Calculations on H at the asymmetric 52.2° grain boundary (3 -4 0)/(2 -11 10) (Σ75) in bcc Mo (lowest arrangement found, 2.69 solute atoms per nm²) with RPBE (remark: not checked against measurements) yield a segregation energy from its most stable site in bulk Mo (negative if bound) (mean per solute atom) of -0.83 eV.